Within DFT (PBEsol), NaCl is found to have a calculated lowest direct bandgap of 5.046 eV. When it is measured, the band gap is 8.5 eV (NaCl structure, approximate value).

the BaCa2P2 (10-11) surface in P-3m1 (14.5 Å slab) was studied in vdW-DF2, where its calculated lowest direct bandgap equals 1.539 eV.

Within PBEsol+D3(BJ), the (001) surface of MgZnS2 in Pnma (6.9 Å film) is found to have a calculated lowest direct bandgap of 2.686 eV.

Ag2HgGeTe4 in I-42m was studied in HSE12s, where its calculated lowest direct bandgap equals 0.268 eV.

Ca2NF in Fd-3m was studied in HSE06 hybrid DFT, where its calculated lowest direct bandgap equals 3.012 eV.

Within HISS+SOC, the alpha-Na2UO4 (1 0 0) surface (5.7 Å slab) is found to have a calculated lowest direct bandgap of 4.745 eV.

the Mg3WO6 (0 1 0) surface in P2_1/c (10.6 Å slab) was studied in N12-SX, where its calculated lowest direct bandgap equals 4.473 eV.

the chalcopyrite AgGaS2 (1 1 0) surface (12.0 Å slab) was studied in HSE06@PBE, where its calculated lowest direct bandgap equals 2.747 eV. Experiment gives bulk AgGaS2 (chalcopyrite, I-42d) a band gap of 2.69 eV (300 K, direct).